Calculated properties

[DFT-r2SCAN] tetragonal Ga1 Ir1 Mn1 V1 [#119], Ir-193 Mossbauer data: Ir Mössbauer shift δ (w.r.t. Ir metal) = 0.60 mm/s
[DFT-r2SCAN] tetragonal Ir2 Ru1 V1 [#123], Ir-193 Mossbauer data: Ir Mössbauer shift δ (w.r.t. Ir metal) = 1.08 mm/s
[DFT-r2SCAN] orthorhombic Ir1 Sc3 [#62], Ir-193 Mossbauer data: Ir Mössbauer shift δ (w.r.t. Ir metal) = 2.87 mm/s
[DFT-r2SCAN] IrZn7 [Fm-3m], 193Ir Mössbauer spectrum: Ir Mössbauer shift δ (w.r.t. Ir metal) = -1.37 mm/s, ΔEQ(Ir) = 0.00 mm/s